- CuTaF6 (space group P42/mcm), on the lattice of NaTaF6: r2SCAN meta-GGA computed electronic band gap 1.73 eV
- Ti2ZrMoS8 (space group P2/m, No. 10): HSE06 hybrid DFT computed electronic band gap 0.00 eV
- Sn7STe6 (space group C2/m, No. 12), in the unit cell of Pb7STe6: HSE06 hybrid DFT computed electronic band gap 0.41 eV
- N-Nb2O5 (space group C2/m): DFT (PBEsol) computed electronic band gap 1.63 eV; vs measured: Nb2O5 (amorphous): band gap 3.4 eV
- ordered Sc0.5Al2.5BN4 (space group P3m1, No. 156): TM computed electronic band gap 2.13 eV
- ordered CuAl0.25Ga0.75O2 (space group P1, No. 1): r2SCAN meta-GGA computed electronic band gap 0.36 eV
- Au5GaP (space group P4/mmm, No. 123): HSE06 hybrid DFT computed electronic band gap 0.00 eV
- ordered Ag2ZnSn0.5Si0.5O4 (space group P1, No. 1), (100) plane strained biaxially by -2.4%: evGW0@r2SCAN computed electronic band gap 1.59 eV